Computed values

Al6 As2 P1 Sb3 (space group P3m1)
functional: DFT (PBEsol)
calculated bandgap energy: 0.27 eV

3R-niobium diselenide, -1.5% [112̄0] uniaxial strain
functional: r²SCAN+D3(BJ)
calculated bandgap energy: 0.00 eV
expt.: unstrained NbSe2 (P63/mmc): band gap = 0 eV (a metal, no gap)

Si1 Ti3 Zn2 Zr3 (space group P6̄2m)
functional: HISS
calculated bandgap energy: 0.00 eV

Cs1 In1 Te2 (space group C2)
functional: DFT-LDA
calculated bandgap energy: 1.42 eV
expt.: Cs1 In1 Te2 (I4/mcm): band gap = 2.16 eV

Au2B (space group P63/mmc)
functional: HSE06 hybrid DFT
calculated bandgap energy: 0.00 eV

Li4HfPtO6 (space group C2)
functional: HSE06 hybrid DFT
calculated bandgap energy: 4.16 eV

Ga1 In1 Te3 (space group Cmc2₁)
functional: HSE06+D3(BJ)
calculated bandgap energy: 1.08 eV

Ta3Fe (space group P4/mmm)
functional: revTPSS
calculated bandgap energy: 0.00 eV

ordered Ba₀.₅Sr₀.₅HfO₃ (space group R3), under an applied pressure of 5 GPa
functional: GLLB-SC
calculated bandgap energy: 8.21 eV

As1 Ga6 P2 Sb3 (space group P3m1), +1.2% [0001] uniaxial strain
functional: r2SCAN meta-GGA
calculated bandgap energy: 0.00 eV

ordered Mg₀.₂Cd₀.₄Hg₀.₄Te (space group Imm2)
functional: HSE06 hybrid DFT
calculated bandgap energy: 1.08 eV

ordered Mg₀.₄Cd₀.₄Hg₀.₂Te (space group Imm2), -1.6% (100) biaxial strain
functional: HSE06 hybrid DFT
calculated bandgap energy: 1.77 eV